DFT results

DFT-r2SCAN predicts that a Pb-for-Si substitution (Pb(Si)) in zircon (ZrSiO4) (remark: this charge state isn't settled) has a d_NN(Pb–O) at q = +4 of 1.98 Å, a magnitude of the Pb displacement from its lattice site for defect charge +4 of 1.55 Å, a d_NN(Pb–O) at q = +3 of 1.94 Å, a magnitude of the Pb displacement from its lattice site for defect charge +3 of 1.34 Å, a d_NN(Pb–O) at q = 0 of 1.91 Å and a magnitude of the Pb displacement from its lattice site for defect charge 0 of 0.43 Å.